DFT results

Nb2WGe2 (P4/mbm); revTPSS; mean density of states in a window of roughly ±0.4 eV centred on EF: 0.622 states/eV per atom
Zn11Sr (I41/amd, No. 141); vdW-DF2; mean density of states in a window of roughly ±0.4 eV centred on EF: 0.211 states/eV per atom
purple plague (Al2Au) (Fm-3m, No. 225), Ge incorporated on the Au sublattice (Ge_Au), 1 of 8 replaced; MVS; mean density of states in a window of roughly ±0.4 eV centred on EF: 0.216 states/eV per atom
ZnAg6Ca2 (P-3m1, No. 164), Ni incorporated on the Ag sublattice (Ni_Ag), 1 of 18 replaced; PBEsol; mean density of states in a window of roughly ±0.4 eV centred on EF: 0.401 states/eV per atom